* OH-terminated α-cristobalite SiO₂(101) with 4.9 OH nm⁻² as single silanols, reaction In-O-H* + TiCl4 → In-O-TiCl3* + HCl (next cycle's ligand exchange; following O-H* + InMe3 → O-InMe2* + CH4 and then O-InMe2* + H2O → O-InMe(OH)* + CH4 and then O-InMe(OH)* + H2O → O-In(OH)2* + CH4; the grafted In is bonded to one O and one OH of the surface), periodic cell with a 1.63 nm² cross section: RPBE//r2SCAN+rVV10 (remark: not checked against measurements; the starting surface has a lower form) adsorption energy prior to reaction (negative values indicate binding) -0.44 eV, final-state energy with the by-product desorbed, referenced to the isolated reactants (best site found) -0.26 eV